DFT results

Compound & System & Functional & Remark & Adsorption energy E$_{ads}$ (negative = bound) [eV] \\
\hline
RuF₅ adsorbed on F-precovered (11.2 nm⁻²) Al-terminated RuAl(100) & 1.07 nm² cell & rev-vdW-DF2 & this method missed its lab check on clean surfaces; the surface itself rearranges; the layer rearranges into a higher form than its reference, and a lower one may exist & -5.14 \\